a Si dangling bond bonded to three C atoms near the interface between nitrided SiO2 and the polar faces of 4H-SiC (0.7 Å into the 4H-SiC from interface 1, the Si face, (0001), of 4H-SiC against nitrided SiO2, total charge 0, reaction: Si• + HF → Si-F + H) was studied in HSE06 + transition-state theory with a kT/h prefactor (remark: one path at one site in one model; the products have a lower arrangement; not checked against measurements), where its decadic logarithm of the ZPVE-corrected rate constant of the reverse reaction in s⁻¹ at 125 °C equals -0.5 and its decadic logarithm of the ZPVE-corrected rate constant of the reverse reaction in s⁻¹ at 400 °C equals 5.2. an undercoordinated Si atom with three Si neighbours near the interface of a HfO2/SiO2 stack on Si(001) (0.6 Å into the Si from interface 4, the lower (001) face of Si against SiO2, total charge 0, reaction: Si• + NH3 → Si-NH2 + H) was studied in HSE06 + transition-state theory with a kT/h prefactor (remark: one path at one site in one model; the bonds that change differ from those named; the released atom ends up bonded, not free; the products have a lower arrangement; not checked against measurements), where its decadic logarithm of the ZPVE-corrected rate constant of the reverse reaction in s⁻¹ at 125 °C equals 8.3 and its decadic logarithm of the ZPVE-corrected rate constant of the reverse reaction in s⁻¹ at 400 °C equals 10.4. Within HISS + transition-state theory with a kT/h prefactor, host O atom near the interface of a-Al2O3 on a-InGaZn4O7 (6.4 Å into the amorphous InGaZn4O7 from interface 1, total charge +1, reaction: O-H → H on another O, sought towards the channel's middle) (remark: one path at one site in one model; the products have a lower arrangement; not checked against measurements) is found to have a decadic logarithm of the ZPVE-corrected rate constant of the reverse reaction in s⁻¹ at 125 °C of 9.7 and a decadic logarithm of the ZPVE-corrected rate constant of the reverse reaction in s⁻¹ at 400 °C of 11.2. Within r2SCAN + transition-state theory with a kT/h prefactor, a Si dangling bond (backed by three Si, a model of the Pb1 centre) near the interface of SiO2/Si(001) (0.6 Å into the Si from interface 2, total charge 0, reaction: Si-H + H2O → Si-OH + H2) (remark: one path at one site in one model; the products have a lower arrangement; not checked against measurements) is found to have a decadic logarithm of the ZPVE-corrected rate constant of the reverse reaction in s⁻¹ at 125 °C of -6.0 and a decadic logarithm of the ZPVE-corrected rate constant of the reverse reaction in s⁻¹ at 400 °C of 1.9. Within RPBE + transition-state theory with a kT/h prefactor, oxygen vacancy near the a-Al2O3/a-InGaZnO4 interface (6.4 Å into the amorphous InGaZnO4 from interface 1, total charge 0, reaction: the O vacancy + H2 → 2 H on its cations) (remark: one path at one site in one model; an end point may not be fully relaxed; more than one step, with one saddle converged; the path dips below its end; not checked against measurements) is found to have a decadic logarithm of the ZPVE-corrected rate constant of the reverse reaction in s⁻¹ at 125 °C of 6.7 and a decadic logarithm of the ZPVE-corrected rate constant of the reverse reaction in s⁻¹ at 400 °C of 9.5. a Si dangling bond (backed by three O) near the interface of SiO2 on Si0.75Ge0.25(110) strained to Si (4.3 Å into the amorphous SiO2 from interface 2, total charge 0, reaction: Si• + NH3 → Si-NH2 + H) was studied in HISS + transition-state theory with a kT/h prefactor (remark: one path at one site in one model; the bonds that change differ from those named; an end point may not be fully relaxed; the products have a lower arrangement; not checked against measurements), where its decadic logarithm of the ZPVE-corrected rate constant of the reverse reaction in s⁻¹ at 125 °C equals 5.8 and its decadic logarithm of the ZPVE-corrected rate constant of the reverse reaction in s⁻¹ at 400 °C equals 8.9.